DFT results

When tetragonal PdAuCu4Al6 (space group I4/mmm) is calculated with DFT-r2SCAN (remark: doubtful: the cell and its end members may not have kept one structure), the mixing energy relative to PdCu2Al3 and AuCu2Al3 in the P4/mmm structure is -1.629 meV atom⁻¹.